Simulation summary

With DFT-r2SCAN, we obtain for Ti4MoSi3 [Cmmm] (at 4 GPa) an average DOS within approximately ±0.2 eV of the Fermi level of 0.806 states/eV per atom.

Calculations on C7H5As [Pc] with HSE06+D3 yield a mean As-site bond distance (CN = 2) of 1.840 Å.